DFT results

Ti2Pd2GeSi in R3m by LDA → atomic volume 16.3 Å3/atom
AgAlSiS4 in I-4, tetragonal, -0.5% biaxial strain in the (001) plane by N12 → atomic volume 21.5 Å3/atom
Hf2SSe2Te in P3m1, trigonal by LDA → atomic volume 23.6 Å3/atom
PtAu3 in Pmmm by HSE06 → atomic volume 16.9 Å3/atom
K2MgZnAu2Se4 in C222, orthorhombic by HSE06 → atomic volume 27.7 Å3/atom
Zr4FeNi in I422 by vdW-DF3-opt2 → atomic volume 18.0 Å3/atom
GaAl6P6As in R3m by HSE06 → atomic volume 20.8 Å3/atom
BiSb3Se6 in Pm by r²SCAN+D3(BJ)+SOC → atomic volume 27.6 Å3/atom